Cs3Al2Sb3 (P21/m), Al vacancy, in the growth that favours it most by r2SCAN+rVV10 with HSE06 band edges (remark: further charges may be stable) -> formation energy with the Fermi level at midgap 1.29 eV
monoclinic VAs2 (vanadium diarsenide) (C2/m, no. 12), (20-1)-oriented surface, As termination above As and V by r2SCAN -> mean in-plane tensile surface stress 1.0 N/m
monoclinic La4Al2O9 (P21/c, no. 14), Co substituting for Al (CoAl), 4e site at (0.15, 0.19, 0.62), most favorable growth conditions for the defect by r2SCAN with HSE06 band edges -> formation energy (charge -4, Fermi level at VBM) 19.91 eV
triclinic Ba4TiN4 (P-1, no. 2), Ba vacancy (VBa), Wyck. 2i, x/a = 0.25, y/b = 0.73, z/c = 0.46 by HSE06 -> E(2-/1+) - E_VBM 0.16 eV, E_CBM - E(2-/1+) 1.51 eV
monoclinic Ba6Te3SeS2 (C2/m, no. 12), F substituting for Te (FTe), 4g site at (0, 0.34, 0), under growth conditions most favorable to the defect by r2SCAN+rVV10 with HSE06 band edges -> formation energy (charge +1, Fermi level at VBM) -1.16 eV, formation energy (charge 0, Fermi level at VBM) 1.15 eV
chalcopyrite ZnSiSb2, Si vacancy (VSi), under the most favorable growth conditions for the defect by r2SCAN+rVV10 with HSE06 band edges (remark: further charges may be stable) -> formation energy (charge +1, Fermi level at VBM) 1.91 eV, formation energy (charge 0, Fermi level at VBM) 1.66 eV, formation energy (charge -2, Fermi level at VBM) 2.75 eV, formation energy (charge -3, Fermi level at VBM) 3.28 eV, formation energy (charge -4, Fermi level at VBM) 4.47 eV
monoclinic ordered Hf0.5Zr0.5O2 (Pc, no. 7), Al–Ti defect pair (AlHf–TiHf), modeled as an ordered alloy by r2SCAN (remark: Al_Hf–Ti_Hf can rearrange into a lower defect) -> E(1-/0) - E_VBM 0.39 eV, E(2-/1-) - E_VBM 3.51 eV, E(3-/2-) - E_VBM 4.35 eV
purple plague (AuAl2) (Fm-3m), dilute S solute by r2SCAN (remark: it replaces Au; with a chemical potential of -1.45 eV for the replaced atom) -> enthalpy of dissolution of the solute from its elemental form -0.23 eV
zinc-blende GaAs (F-43m), Si on As's site next to interstitial Li by HSE06 -> E_bind for (Si_As–Li_i)⁰ from Si_As¹⁻ + Li_i¹⁺ (energy released on pairing) 0.40 eV
orthorhombic PBr7 (tetrabromophosphonium tribromide) (Pnma, no. 62), (011)-oriented surface, Br termination above 2 Br, from the bulk band edges by HSE06 -> valence band maximum below the vacuum level 7.3 eV
hexagonal Y10Ge3Sb3 (0001) surface (P-62m, no. 189), 2 Y termination above Y3Ge3 by r2SCAN -> E_vac − E_F 2.5 eV
rhombohedral Au3SbS3 (R3c, no. 161), Au vacancy (VAu) by r2SCAN with HSE06 band edges -> full width at half maximum of the emission band at 300 K for electron capture at charge 0 0.32 eV